DFT-r2SCAN predicts that AgCu₂Al₂ (space group Cm, #8) has a calculated Eg of 0.00 eV.
MS-B86bl predicts that Cu₂ZrSTe₂ (space group C2/m, #12) has a calculated Eg of 0.26 eV.
DFT-HSE06 predicts that CaMg₆La (space group P6̄m2, #187) has a calculated Eg of 0.00 eV.
DD-RSH-CAM gives SnI2 (space group P3m1) a calculated Eg of 2.62 eV. In experiments on SnI2 (C2/m), the band gap is 2.4 eV.
DD-RSH-CAM predicts that Zn₂SSe (space group P4̄m2, #115) ((001) in-plane biaxial strain of +2.4%, no out-of-plane cell relaxation) has a calculated Eg of 3.21 eV.
DFT-HSE06 gives La₂Zr₂O₅Te₂ (space group I4/mmm, #139) (pressure: 9 GPa) a calculated Eg of 1.40 eV.
optB88-vdW gives Na₄In₂PSb (space group Amm2, #38) a calculated Eg of 0.00 eV.
DFT-PBEsol gives In₃Ga₃Al₂P₈ (space group R3m, #160) a calculated Eg of 0.89 eV.
PBEsol+DMFT predicts that VW (space group Cmmm, #65) has a calculated Eg of 0.00 eV.
DFT-HSE06 predicts that Bi₂AsS (space group R3̄m, #166) has a calculated Eg of 0.00 eV.
WC predicts that ZnP₂ (zinc diphosphide) (space group P6₃/mmc, #194) has a calculated Eg of 0.00 eV. Experimentally, ZnP2 (β) has a band gap of 1.6 eV (single crystal, direct, forbidden transition, E perpendicular to c, optical absorption).
DFT-HSE06 predicts that Na₂Li₂ZrO₄ (space group C2/m, #12) has a calculated Eg of 5.06 eV.
HISS gives CuGa₂AsS₂ (space group I4̄m2, #119) (uniaxially strained by +2% along [100], zero transverse strain) a calculated Eg of 1.55 eV.
vdW-DF3-opt2 predicts that Hf2VMo2 (space group R-3m) (+1.2% uniaxial strain along [11-20]) has a calculated Eg of 0.00 eV.
PBEsol+U predicts that ZnO (zinc oxide) (space group R3m, #160) has a calculated Eg of 1.26 eV. When ZnO (phase not stated) is measured, the band gap is 3.4 eV (Zn-excess phosphor).
HSE12 predicts that MgZn4Se2Te3 (space group R3m) (+2% uniaxial strain along [1-100]) has a calculated Eg of 1.78 eV.